{"compound": "Li3Cl2I", "space_group": "I4/mmm", "system": "(110) surface, 13.7 Å film", "method": "DFT-LDA", "calculated Eg (direct) [eV]": 4.742}
{"compound": "L10 NiFe(110) slab", "system": "7.0 Å film", "method": "RPBE", "work function Φ [eV]": 4.03}